DFT results

[DFT-PBE] LiAgB2Si2 (#164): lowest zone-center optical phonon frequency (negative if imaginary) = -62.73 cm^-1
[PET-MAD-S 1.6 (machine-learned potential)] magnesium tin nitride (#160), +1% biaxial strain in the (11-20) plane: lowest zone-center optical phonon frequency (negative if imaginary) = 135.3 cm^-1
[DFT-PBEsol] β-Si3N4 (P63/m), at 5 GPa: lowest zone-center optical phonon frequency (negative if imaginary) = 169.9 cm^-1
[SevenNet-0 (machine-learned potential)] BaSrTiNbO6 (#216): lowest zone-center optical phonon frequency (negative if imaginary) = 46.34 cm^-1
[PET-OMat-S (machine-learned potential)] tin(II) selenide, freestanding sheet, -1% biaxial strain in its plane: lowest zone-center optical phonon frequency (negative if imaginary) = 45.11 cm^-1
[DFT-PBEsol] 4H-zinc(II) sulfide: lowest zone-center optical phonon frequency (negative if imaginary) = 55.42 cm^-1, average electronic part of the relative permittivity = 6.029, isotropically averaged refractive index n(λ → ∞) = 2.455, double refraction (ne − no) = 0.012 [observed: ZnS (phase not stated): electronic permittivity = 5.17, refractive index = 2.37 (mean index); ZnS (wurtzite, P63mc): size of the birefringence = 0.02]
[PET-OMAD-S (machine-learned potential)] germanium(II) sulfide, freestanding sheet: lowest zone-center optical phonon frequency (negative if imaginary) = 23.24 cm^-1
[DFT-r2SCAN] Sn2CGe (#156): lowest zone-center optical phonon frequency (negative if imaginary) = 51.84 cm^-1
[DFT-PBEsol] PbZnO2 (#129): lowest zone-center optical phonon frequency (negative if imaginary) = -123.5 cm^-1
[DFT-r2SCAN] Sr2HfSnO6 (#87): lowest zone-center optical phonon frequency (negative if imaginary) = -69.00 cm^-1
[MACE-MPA-0 (machine-learned potential)] YGaO3 (#167): lowest zone-center optical phonon frequency (negative if imaginary) = -106.1 cm^-1
[DFT-PBE] KLi2PS4 (#121): lowest zone-center optical phonon frequency (negative if imaginary) = 83.02 cm^-1, average electronic part of the relative permittivity = 4.038, isotropically averaged refractive index n(λ → ∞) = 2.010, double refraction (ne − no) = 0.008